Computed values

1. Al$_{3}$Sc [Pm$\bar{3}$m], freestanding 0.94 nm (111) film, at 300 K, for charge transport in the [1$\bar{2}$1] direction in a slab of 4 atomic planes: RPBE on rescaled r²SCAN geometries (remark: not checked against measurements) (σ/τ)/(σ/τ)_bulk at equal constant τ 0.371